Calculated properties

Within PBEsol+DMFT, Ga substituting for In (6-fold site) in CaMnIn4Se8 in R3m (1 in 8) is found to have a largest lasting moment of a d shell in the paramagnet of 4.430 μB and a largest instantaneous moment of a d shell of 4.478 μB.
Within PBEsol, the (100) AgIn₈ surface in I4/mmm, tetragonal (9.8 Å thick) is found to have a surface energy of 0.46 J/m2.
A Pt_Ni center (6-fold site) in BaCaNi₄Ge₂ in P6̄m2, hexagonal (1/16 substitution) was studied in r2SCAN, where its substitution energy equals -0.75 eV.
Within LDA, the (100) Li₂InSbSe₄ surface in I4̄m2, tetragonal (8.4 Å thick) (remark: doubtful: it includes the strain energy of another functional's geometry) is found to have a surface energy of 0.44 J/m2.
An As_Te center in MgTe in R3̄m, rhombohedral (1/14 substitution) was studied in r2SCAN+D3(BJ), where its lattice constant a equals 4.613 Å, its lattice constant c equals 21.07 Å, its mean distance from the doped site to its 4 nearest neighbours equals 2.628 Å and its change in volume per atom equals -1.540 %.
The (110) surface of PtZnIn in F-43m (10.9 Å film) was studied in r2SCAN+SOC (remark: doubtful: the k-mesh, or the interpolation on it, may be too coarse), where its density of states within about 0.2 eV of the Fermi level equals 0.437 states/eV per atom.
Within r2SCAN, Pb2STe in R-3m is found to have a lattice constant a of 4.422 Å and a lattice constant c of 43.26 Å.
The (010) surface of Pu in Fddd (9.7 Å film) was studied in MS-B86bl, where its work function equals 2.91 eV.
Within BEEF-vdW, MnPd3Al4 in P4/mmm is found to have a density of states within about 0.4 eV of the Fermi level of 0.486 states/eV per atom, a spin polarisation near the Fermi level of -34.74 % and a largest spin moment on one atom of 1.437 μB.
the (110) TaAu₂Cu surface in P4mm, tetragonal (8.1 Å thick) was studied in HSE06, where its computed band gap equals 0.00 eV.
the (112̄0) W₂Al surface in P3̄m1, trigonal (6.6 Å thick) was studied in r2SCAN, where its mean distance to the nearest neighbour equals 2.616 Å, its distance between the film's outermost nuclei equals 4.711 Å and its shortest distance between two atoms equals 2.563 Å.
Within r2SCAN+D3(BJ)-ATM, a neutral In vacancy (site 2 of 3) in In3Ga2Al3As8 in Cm (48-atom cell) is found to have a computed widest gap near the Fermi level of 0.839 eV and a computed gap between filled and empty levels of 0.000 eV.
The (110) surface of CaNiIn4 in Cmcm (8.5 Å film) was studied in HISS, where its work function equals 3.73 eV.
Within HSE06, the (101) BaBe₂N₂ surface in I4/mcm, tetragonal (9.3 Å thick) is found to have an electron affinity of 1.29 eV.
the (112̄0) ZnAlAsS surface in R3m, rhombohedral (7.8 Å thick) was studied in LDA (remark: doubtful: it includes the strain energy of another functional's geometry), where its surface energy equals 0.78 J/m2.
Within TM, a Ca_V center in B2 VRu in Pm3̄m, cubic (dopant: Ca, 6.25%) is found to have a density of states within about 0.4 eV of the Fermi level of 1.344 states/eV per atom.